Computed values

formula & symmetry & system & measured & method & result \\
\hline
ZnRe2O8 & P-3m1 & - & - & G₀W₀@r2SCAN (with r2SCAN's spin-orbit coupling added) & smallest direct bandgap in single-shot GW (G₀W₀) with spin–orbit effects 6.85 eV; smallest vertical gap minus band gap by single-shot GW including spin-orbit effects 0.06 eV \\
orthorhombic Ba2Al3Si & Pmm2, orthorhombic & - & - & r2SCAN meta-GGA & shear modulus 35 GPa; Young's modulus 82 GPa \\
HfZr & P-6m2 & (11-22) surface & - & DFT-LDA & surface energy σ 2.1 J m⁻² \\
orthorhombic InGaGeS & I212121, orthorhombic & - & - & r2SCAN meta-GGA & formation energy -0.3 eV atom⁻¹ \\
monoclinic Pt3Rh2Se10 & C2/m, monoclinic & - & - & r2SCAN+rVV10 & calculated band-gap energy 0.0 eV \\
tetragonal Ga4GeSb2Se & I-42m, tetragonal & - & - & HSE06+D3 & magnetization M 0.0 Bohr magnetons per atom \\
tetragonal BaAu2O4 & I41/a, tetragonal & - & - & r2SCAN meta-GGA & ε_∞ (r2SCAN) 5.84 \\
triclinic BaBiHf7O16 & P1, triclinic & - & - & r2SCAN meta-GGA & cell volume per atom 13 Å³ per atom \\
FeSi-type rhodium silicide & - & - & formation enthalpy = -122.17 kJ/mol & r2SCAN meta-GGA & formation energy -0.8 eV atom⁻¹ \\
hexagonal PtCd2In & P63/mmc, hexagonal & (10-12) slab & - & RPBE & work function Φ 3.9 eV \\
GdVO4 & I41/a & - & - & HSE06, on the structure from r2SCAN, of the electrons alone, at long wavelengths & birefringence δ 0.079; optical index n 2.085 \\
CuGa2AsSe2 & I-4m2 & - & - & r2SCAN meta-GGA & bulk modulus 70 GPa \\